OH-terminated monoclinic HfO₂(1̄11) (2.3 terminal and 2.3 bridging OH nm⁻²), reaction OH* + BuSH → SBu* + H2O (BuSH = butanethiol), cell footprint 1.31 nm², gas pressure set to 10 Pa / transition-state theory on rev-vdW-DF2//r2SCAN+rVV10 (remark: this method missed its lab check on sticking probabilities; a lower path may exist; with estimated vibrations) / log10 of the rate constant of the reaction from the adsorbed state in s⁻¹ (250 °C): 10.0